tetragonal rutile tin dioxide, (001) biaxial strain, ε = -1% | PBE+D3(BJ) | ΔE vs. the undeformed cell: 2.277 meV/atom | mean in-plane stress σ$_∥$ (positive = tensile): -2.964 GPa
Ga$_4$N$_3$P (No. 156) | PBEsol | ΔE$_f$: -0.35 eV/atom